At the r2SCAN level, polar orthorhombic (Pca21) ZrO2 with Bi on 6.25% of the cation sites and compensating vacancies on 1.56% of the O sites (stress-free, one quasi-random Zr30Bi2O63 cell, uniform polarization reversal with the polar and spacer layers swapping roles) (remark: the same calculation in r2SCAN+rVV10 missed its lab check; real films switch at far lower fields) shows an intrinsic coercive field for forward switching, from the steepest slope of the energy path of 9.3 MV/cm and an intrinsic Ec from the steepest slope of the path (backward) of 4.2 MV/cm. At the r2SCAN+rVV10 level, the band of the antisymmetric N-H stretch of NH2 bonded to Si (2 modes per cell) on amorphous Si2N2O with 1.7 NH2, 3.4 OH and 3.4 NH per nm² (1.2 nm² cell) (remark: not checked against measurements; one small patch, and a learned potential made the glass) shows an infrared band strength per cell for out-of-plane polarisation of 4.8 km/mol. According to r2SCAN, an O atom (bonded to 2 Ga and 1 Zn; 3.12 Å from the defect) at an O vacancy holding one H (charge -1; as H on metal; the missing O was bonded to 1 Ga and 3 Zn; nearest metals Ga at 1.5 Å, Zn at 1.7 Å, Zn at 1.8 Å, Zn at 2.0 Å and Ga at 3.3 Å) in a-GaZnO (Ga:Zn = 1:1) (remark: such values missed their lab check; a learned potential made the glass; metals trap two of the electrons, and in HSE06 such forms are almost never as stable as charge +1) has a C_Q (e²qQ/h) of ¹⁷O of 6.11 MHz and an EFG asymmetry parameter η of 0.68. At the r2SCAN+rVV10 on r2SCAN geometries level, interstitially incorporated Al in amorphous MgSiO3 (ensemble mean over amorphous models, lowest-energy site in each) (remark: not checked against measurements; a learned potential made the glass; charge or spin leaves the guest in some cells) shows a donor level (0/+1) above Ev of 3.98 eV. According to PBEsol, Lu,Ta-codoped polar orthorhombic ZrO2 (Pca2₁) with 12.5% Lu and 12.5% Ta on the cation sites (zero stress, single Zr24Lu4Ta4O64 SQS, homogeneous polarization switching via Pbcm, O ions crossing the cation planes) (remark: not checked against measurements) has a switching barrier Eb of 134.4 meV per formula unit, a ΔE(reversed − initial), same dopant site occupancy of -0.4 meV per formula unit and a spontaneous polarization Ps (half the switched charge along c) of 66.5 μC/cm². At the r2SCAN level, the 24 In atoms in reduced-density amorphous InGaZnO4 (ρ = 5.53 g cm⁻³) (quenched sample no. 6, free of defects) (remark: not checked against measurements; a learned potential made the glass) shows a mean In 1s core-level binding-energy shift in the initial-state approximation for the 3 sites bonded to 4 O, with respect to the mean of all In sites of 0.10 eV, a mean In 1s core-level binding-energy shift in the initial-state approximation for the 11 sites bonded to 5 O, with respect to the mean of all In sites of 0.00 eV and a mean In 1s core-level binding-energy shift in the initial-state approximation for the 10 sites bonded to 6 O, with respect to the mean of all In sites of -0.03 eV. According to ωB97M-V//r2SCAN+rVV10, the reaction O-AlMe2* + H2O + H2O → O-AlMe(OH)* + CH4 + H2O (co-reactant's ligand exchange; following O-H* + AlMe3 → O-AlMe2* + CH4; the grafted Al is bonded to one O and one OH of the surface) on low-cristobalite SiO2(101) with 4.9 single silanol groups per square nanometre (surface cell area 1.63 nm²) (remark: r2SCAN+rVV10 missed its lab check on barriers) has a TS energy vs. separated reactants of -0.60 eV, a ΔE‡_rev (adsorbed products) of 1.58 eV and an Ea,overall incl. desorption (largest energy increase from any state to a later one) of 0.71 eV. According to B3LYP-D4/C-PCM, the first transition state in the aqueous cleavage of the Ga-O bond of Ga(OH)2(H2O)-OGa(OH)2(H2O) (a cluster model of Ga2O3) by HF2⁻ with NH4⁺ (3 further explicit waters, etchant at 1 mol/L, its parts already together, a path on which the metal first binds the new group; at this point: Ga-F forms) has a d(Ga–O) for the bond to the leaving group of 1.903 angstrom, an imaginary frequency magnitude of 108 cm^-1, a d(Ga–F) of the forming bond of 2.488 angstrom and an angle θ between the incipient bond and the bond to the leaving group (LG) of 82 deg. According to HSE06, CaCu5 (#191) (remark: not checked against measurements) has an areal ballistic conductance for transport normal to the (0001) plane of 0.943 ×10¹⁵ S/m², an areal ballistic conductance for transport normal to the (10-10) plane of 0.648 ×10¹⁵ S/m², an areal ballistic conductance for transport normal to the (11-20) plane of 0.662 ×10¹⁵ S/m², an areal ballistic conductance for transport normal to the (10-11) plane of 0.871 ×10¹⁵ S/m² and a ballistic conductance per area, mean over all planes of 0.779 ×10¹⁵ S/m². According to binary-encounter-Bethe (BEB) theory on Hartree-Fock orbitals with an ωB97M-V threshold, gaseous RuI2(CO) (name: carbonyldiiodoruthenium) (remark: not checked against measurements; Hartree-Fock's electronic state may differ from DFT's) has a maximum total ionisation cross section by electron impact of 16.7 Å² and an electron energy at the peak of the ionisation cross section of 64 eV. At the PBEsol + Boltzmann transport with a constant mean free path level, TiPdGe (Pnma) (r2SCAN structure, axes b < a < c) (remark: not checked against measurements) shows a three-axis-averaged transverse orbital Δρ/ρ(0) at Bℓ = 100 T nm (ℓ the mean free path) of 4.8 %, a three-axis-averaged transverse orbital Δρ/ρ(0) at Bℓ = 1000 T nm (ℓ the mean free path) of 160 %, a longitudinal orbital MR (three-axis average, field × mean free path = 100 T nm) of 0.91 % and a longitudinal orbital MR (three-axis average, field × mean free path = 1000 T nm) of 17 %. According to transition-state theory on rev-vdW-DF2//r2SCAN+rVV10, the reaction C3H7O* → C3H6 + O* + H* at a full inhibitor layer of isopropanol (bound by iPrOH + OH* → C3H7O* + H2O; 5.0 per nm²) on amorphous HfO2 with 6.7×10¹⁴ OH/cm² (1.19 nm² surface unit cell) (remark: r2SCAN+rVV10 missed its lab check on layers' densities and losses; a lower path may exist; one patch of a glass that a learned potential made; the loss may only thin the layer; with estimated vibrations) has a lg(r_net / s⁻¹) per site, competing pathways excluded, T = 150 °C of -7.0, a lg(r_net / s⁻¹) per site, competing pathways excluded, T = 250 °C of -3.1, a lg(r_net / s⁻¹) per site, competing pathways excluded, T = 350 °C of -0.5 and a lg(r_net / s⁻¹) per site, competing pathways excluded, T = 450 °C of 1.4. At the r2SCAN-D4//ωB97X-D3(BJ) level, dissociative electron ionisation of an isolated HC3N molecule into C2H⁺, neutral CN and 2 outgoing electrons (parent molecule: cyanoacetylene) shows a thermodynamic threshold energy at 0 K of 17.91 eV. According to HSE06, interstitial Mn in anatase titania (#141) (remark: a lower state may be missing; this method missed its lab check on levels) has a PL FWHM (300 K, electron capture, initial charge +4) of 0.81 eV. According to r2SCAN+rVV10, the reaction [C2H5S]* + Ru(tmm)(CO)3 → [C2H5S]Ru(tmm)(CO)2* + CO (Ru(tmm)(CO)3 = tricarbonyl(trimethylenemethane)ruthenium) at a full inhibitor layer of ethanethiol (bound by EtSH → C2H5S* + ½ H2; 6.1 per nm²) on clean (111) facet of Cu (1.48 nm² surface unit cell) (remark: not checked against measurements; from a constrained structure, not a true saddle; other bonds change too; the true top may be higher) has an apparent activation energy relative to the separated reactants of 2.16 eV and a transition-state energy relative to the adsorbed state of 2.49 eV. According to BEEF-vdW on rescaled rev-vdW-DF2 geometries, I-doped Rh(111) (one substitutional dopant, site 4.3 Å below the surface) (remark: the same calculation in rev-vdW-DF2 missed its lab check on pure metals) has a substitution energy of I for Rh (I referenced to gas-phase HI minus ½ H2, Rh to solid Rh) of 2.26 eV. At the HSE06 on r2SCAN geometries level, an O atom (neighbours Ga at 1.86 Å (which has 4 O), Ga at 2.01 Å (4 O), Ga at 2.05 Å (5 O), Ga at 2.29 Å (4 O); 2.35 Å from the defect) at an O vacancy holding one H (charge 0; as H on metal; the missing O was bonded to 3 Ga; nearest metals Ga at 1.7 Å, Ga at 1.9 Å, Ga at 2.1 Å, Ga at 2.8 Å and Ga at 3.1 Å) in amorphous-phase Ga2O3 (remark: a learned potential made the glass; this form is never the stable one in HSE06) shows a s contribution to the local spin moment in the PAW sphere of 0.024 electrons and a p component of the local spin magnetization in the PAW sphere of 0.077 electrons. At the LAK level, CaMg2 (#194) (r2SCAN-relaxed structure) shows an average Fermi velocity of 6.28 ×10⁵ m/s. At the LC-ωPBE-D3(BJ)/SMD//B3LYP-D4 with no outer waters level, the aqueous conversion of [VO2Cl2]⁻ (tetrahedral, singlet) to [VO2Cl2(H2O)]⁻ (trigonal bipyramidal, singlet) (water gained or lost referenced to the liquid) (remark: not checked against measurements) shows a standard Gibbs energy difference (products − reactants) at 25 °C of 27.8 kJ mol⁻¹. According to PBE0-D3(BJ), the gas-phase reaction In(iPr)3 → In(iPr)2 + iPr (remark: not checked against measurements) has a reaction enthalpy for bond cleavage at 298 K of 200.9 kJ mol⁻¹ and a reaction entropy at a temperature of 298 K and a pressure of 1 bar of 182 J/(mol K). At the rev-vdW-DF2 level, amidine formation on Ru(0001) via Me-amd(ad) + CH3CH2OH(ad) → HMe-amd(ad) + CH3CH2O(ad) (HMe-amd: N,N'-dimethylacetamidine, Me-amd: N,N'-dimethylacetamidinate) (remark: not checked against measurements) shows a reaction energy for separately adsorbed reactants and products of -0.40 eV. At the harmonic transition-state theory on r2SCAN+rVV10//rev-vdW-DF2 level, the dissociation of adsorbed MoOCl4 into adsorbed MoCl4 and O on Cl-precovered Mo(110) (8.0 Cl atoms per nm²) (1.12 nm² surface supercell) (remark: the same calculation in rev-vdW-DF2 missed its lab check on clean surfaces' barriers; the layer rearranges into a higher form than its reference, and a lower one may exist; an adsorbed state may be short-lived; may be too fast, as any rise to the separated fragments isn't counted) shows a log10 of the rate constant of the forward reaction in s⁻¹ at 200 °C of 8.8, a log10 of the rate constant of the forward reaction in s⁻¹ at 300 °C of 9.6 and a log10 of the rate constant of the forward reaction in s⁻¹ at 400 °C of 10.1. At the r2SCAN+rVV10 level, CF2 adsorbed on hydroxylated monoclinic ZrO2(-111), with 4.5 bridging OH per nm² (coverage 0.75 per nm², intact) (remark: not checked against measurements; at best metastable, as a reacted form is lower in r2SCAN+rVV10) shows a ΔE_ads (negative means binding) of -1.80 eV. According to r2SCAN, interstitial Na in alpha-TeO2 (P41212) has a Na–O nearest-neighbour bond length for charge +1 of 2.11 angstrom.